DFT results

When Cd₃Zn₂Te₅ in Cm is calculated with Stillinger-Weber (force field), the θ_D from elastic constants is 197.1 K.